Computed values

compound	system	method	remark	Sn 3d XPS chemical shift vs. Sn on the Hf site (q = 0) [eV]
monoclinic hafnia	Sn_Hf–Cuᵢ pair, charge +1, atom: Sn with 7 O at 2.05 to 2.54 Å and 1 Cu at 2.54 Å, part of the defect	HSE06 ΔSCF on r2SCAN geometries	such values missed their lab check, which had only other elements	0.28